DFT results

1. a-InGaZnO4 (low density, 4.75 g/cc), O atom (bonded to 1 In, 1 Ga and 1 Zn; 3.59 Å from the defect) at interstitial H (charge +1; as a hydroxyl; nearest metals Zn at 2.4 Å, Zn at 2.4 Å, Ga at 2.7 Å, In at 2.9 Å and Zn at 3.4 Å): r²SCAN (remark: such values missed their lab check; a learned potential made the glass) quadrupole coupling C_Q of ¹⁷O 4.27 MHz, field-gradient asymmetry η 0.58